Calculated properties

Mg3CdZn2Te6 (P3m1, trigonal)
functional: DFT (PBE)
mean electron mass: 0.11 electron masses